Q: What does r2SCAN-D4//PBE0-D3(BJ) give for the gas-phase reaction RhCl(CO)2 + SiH4 → RhH(CO)2 + SiH3Cl (remark: not checked against measurements)?
A: The ΔH(298 K) of reaction is 12.9 kJ mol⁻¹.

Q: What does a collision-limit estimate on r2SCAN-D4//PBE0-D3(BJ) give for the gas-phase reaction InCl(NMe2)2 → In(NMe2)2 + Cl (remark: not checked against measurements; a structure keeps a stray imaginary mode)?
A: The log10 of the upper-bound first-order rate constant (s⁻¹) in the high-pressure limit at 200 °C is -23.6, the log10 of the upper-bound first-order rate constant (s⁻¹) in the high-pressure limit at 300 °C is -16.5 and the log10 of the upper-bound first-order rate constant (s⁻¹) in the high-pressure limit at 400 °C is -11.5.

Q: What does rev-vdW-DF2 give for the decomposition of surface-bound SiCl2SiCl3 to surface-bound SiCl3 and SiCl2 on silicon-terminated NbSi2(10-12) (remark: this method missed its lab check; the saddle has no imaginary mode on a rigid slab)?
A: The activation energy from the adsorbed reactant is 0.43 eV.

Task: estimate the HSE06 on r2SCAN+rVV10 geometries result for Ti-doped m-Hf0.5Zr0.5O2 (P21/c), 6.25 cat% Ti (lattice-matched to the polar phase's (001) plane under -3% biaxial strain, own minimum-energy orientation, cation disorder from a single Hf15Zr15Ti2O64 SQS) (remark: not checked against measurements).
Answer: calculated E_g (counting any defect levels) 4.8 eV